Simulation summary

At the r²SCAN level, elpasolite-type Cs$_2$NaAlF$_6$ (biaxially strained by +2% in the (001) plane, cell otherwise fixed) shows a softest optical mode frequency at q = 0 (negative if unstable) of 80.43 cm-1.
At the PET-OMAD-S (machine-learned potential) level, tetragonal MgCdHg$_2$Se$_4$ [I$\bar{4}$2m, #121] shows a softest optical mode frequency at q = 0 (negative if unstable) of 19.26 cm-1, a mean κ$_{lat}$ (T = 300 K) of 0.766 W/(m·K), a κ$_{lat}$ ⊥ c at 300 K of 0.831 W/(m·K), a c-axis phonon thermal conductivity κ$_{ph}$ at T = 300 K of 0.635 W/(m·K) and an isotropic average of the lattice thermal conductivity tensor at 300 K in the absence of isotopic disorder of 0.770 W/(m·K).
At the r²SCAN level, tetragonal Ni$_2$HfGe$_2$ [I4/mmm, #139] shows a softest optical mode frequency at q = 0 (negative if unstable) of 98.56 cm-1, a ρ$_{ph}$(300 K) in the ab plane of 25.60 micro-ohm cm, a c-axis electron-phonon resistivity at 300 K of 13.52 micro-ohm cm, an e-ph coupling constant of 0.422 and a mean free path of electrons at 300 K of 5.931 nm.
According to GGA-PBEsol, tetragonal In$_4$N$_2$PAs [I$\bar{4}$2m, #121] (remark: metallic, and in good metals electrons carry most of the heat; the lattice part leaves out scattering by electrons, so may be too high) has a softest optical mode frequency at q = 0 (negative if unstable) of 75.48 cm-1, a mean κ$_{lat}$ (T = 300 K) of 15.45 W/(m·K), a κ$_{lat}$ ⊥ c at 300 K of 17.24 W/(m·K), a c-axis phonon thermal conductivity κ$_{ph}$ at T = 300 K of 11.85 W/(m·K) and an isotropic average of the lattice thermal conductivity tensor at 300 K in the absence of isotopic disorder of 15.47 W/(m·K).
At the r²SCAN level, tetragonal Fe$_4$ZrSi$_3$ [P4/mmm, #123] shows a softest optical mode frequency at q = 0 (negative if unstable) of 183.1 cm-1.
According to r²SCAN, tetragonal LaBiO$_2$Se [I4mm, #107] has a softest optical mode frequency at q = 0 (negative if unstable) of 62.54 cm-1.
According to r2SCAN+D3(BJ), K2NiF4-type Rb2MgF4 [I4/mmm] has a softest optical mode frequency at q = 0 (negative if unstable) of 84.31 cm-1, a relative permittivity ε$_r$ (electronic contribution, averaged over directions) of 2.090, a long-wavelength refractive index n$_∞$ averaged over polarisation directions of 1.446 and a birefringence (n$_e$ − n$_o$) of -0.004.
At the MACE-MPA-0 (machine-learned potential) level, Fe4HfSi3 [P4/mmm] (-3% biaxial strain in the (001) plane) shows a softest optical mode frequency at q = 0 (negative if unstable) of 148.8 cm-1.
At the HSE level, Ca2PdRh [Fm-3m] shows a softest optical mode frequency at q = 0 (negative if unstable) of 88.64 cm-1.
According to PET-OMAD-S (machine-learned potential), Sn3Ge3Si2 [R3m] has a softest optical mode frequency at q = 0 (negative if unstable) of 19.10 cm-1.
According to rev-vdW-DF2, trigonal InGeAsS [P3m1, #156] has a softest optical mode frequency at q = 0 (negative if unstable) of 47.94 cm-1.
At the PET-OMat-S (machine-learned potential) level, tetragonal TaCuZn$_2$ [P4mm, #99] shows a softest optical mode frequency at q = 0 (negative if unstable) of 102.8 cm-1.
At the HSE level, tetragonal TiRh$_2$In [P4/mmm, #123] shows a softest optical mode frequency at q = 0 (negative if unstable) of 121.4 cm-1.
At the HSE level, L12 TaCo$_3$ shows a softest optical mode frequency at q = 0 (negative if unstable) of 178.8 cm-1.
According to r²SCAN, orthorhombic ZnPb$_3$S$_2$Se$_2$ [Pmm2, #25] has a softest optical mode frequency at q = 0 (negative if unstable) of -128.6 cm-1.
According to HSE, orthorhombic Ta$_5$Pt [Cmmm, #65] has a softest optical mode frequency at q = 0 (negative if unstable) of 81.45 cm-1.
At the HISS level, LiSr2LaSe4 [P2/m] shows a softest optical mode frequency at q = 0 (negative if unstable) of -63.00 cm-1.
At the GGA-PBEsol level, tetragonal BaAuGa$_3$ [I4mm, #107] shows a softest optical mode frequency at q = 0 (negative if unstable) of 67.23 cm-1.
According to r²SCAN, trigonal ordered Si$_{0.5}$Ge$_{0.375}$Sn$_{0.125}$ [P3m1, #156] has a softest optical mode frequency at q = 0 (negative if unstable) of 53.66 cm-1.
According to GGA-PBEsol, tetragonal Y$_2$Ni$_3$P$_4$ [P$\bar{4}$m2, #115] has a softest optical mode frequency at q = 0 (negative if unstable) of 109.9 cm-1, a ρ$_{ph}$(300 K) in the ab plane of 26.14 micro-ohm cm, a c-axis electron-phonon resistivity at 300 K of 36.77 micro-ohm cm, an e-ph coupling constant of 0.325 and a mean free path of electrons at 300 K of 7.199 nm.
At the r²SCAN level, rhombohedral Pb$_3$Sn$_2$S$_3$Se$_2$ [R3m, #160] shows a softest optical mode frequency at q = 0 (negative if unstable) of -39.55 cm-1.
At the HISS level, Ag2Al2SeS3 [C2] shows a softest optical mode frequency at q = 0 (negative if unstable) of 41.74 cm-1.
At the DFT-LDA level, rhombohedral MoBr$_6$ [R$\bar{3}$, #148] shows a softest optical mode frequency at q = 0 (negative if unstable) of 53.16 cm-1.
According to GGA-PBEsol, tetragonal Ba$_2$Sn [I4/mmm, #139] has a softest optical mode frequency at q = 0 (negative if unstable) of 62.96 cm-1.
At the GGA-PBEsol level, CsTlIn2Cl4 [P2/m] shows a softest optical mode frequency at q = 0 (negative if unstable) of -62.26 cm-1, a relative permittivity ε$_r$ (electronic contribution, averaged over directions) of 4.235 and a long-wavelength refractive index n$_∞$ averaged over polarisation directions of 2.058.
At the GGA-PBEsol level, tetragonal BaPtGa [P4/nmm, #129] shows a softest optical mode frequency at q = 0 (negative if unstable) of -33.12 cm-1.
At the DFT-LDA level, tetragonal ZnAl$_2$SnBi$_4$ [I$\bar{4}$2m, #121] shows a softest optical mode frequency at q = 0 (negative if unstable) of 33.18 cm-1.
According to r²SCAN, tetragonal Mn$_2$CoAl [P4mm, #99] has a softest optical mode frequency at q = 0 (negative if unstable) of 189.0 cm-1.
According to SevenNet-0 (machine-learned potential), tetragonal MgLaSn [I4/mmm, #139] has a softest optical mode frequency at q = 0 (negative if unstable) of 42.90 cm-1.
According to GGA-PBEsol, trigonal Rh$_2$In$_2$Sn [P$\bar{3}$m1, #164] ((0001) plane strained biaxially by +3%) has a softest optical mode frequency at q = 0 (negative if unstable) of 90.08 cm-1.
According to GGA-PBEsol, rhombohedral TiVMo$_2$O$_6$ [R3, #146] (remark: doubtful: it relaxed to a cell whose proportions differ from the given one's by over 8%) has a softest optical mode frequency at q = 0 (negative if unstable) of 90.93 cm-1.
According to PET-MAD-S 1.6 (machine-learned potential), hexagonal Zr$_6$Zn$_2$P [P$\bar{6}$2m, #189] has a softest optical mode frequency at q = 0 (negative if unstable) of 75.43 cm-1.